Calculated properties

Q: What does r²SCAN+rVV10 give for AlCu6Zn5 in #12?
A: The average DOS within approximately ±0.4 eV of the Fermi level is 0.221 states/eV per atom.

Task: estimate the GGA-PBEsol result for F on the O site (site 1 of 4) in HfMgO7Ti2 in #5 (1 out of 21).
Answer: net μ_spin per cell 1 Bohr magnetons and largest on-site spin moment 0.336 Bohr magnetons

Q: What does GGA-PBEsol give for neutral antisite Nb on the Sb sublattice in GeNb2Sb2Si in #115 (24-atom supercell, referenced to the pure elements)?
A: The formation energy E_f is 2.62 eV.

Task: estimate the PET-OMAD-S (machine-learned potential) result for neutral antisite Y on the In sublattice (9-fold site) in In5PdY3 in #157 (27-atom supercell, referenced to the pure elements).
Answer: formation energy E_f 2.36 eV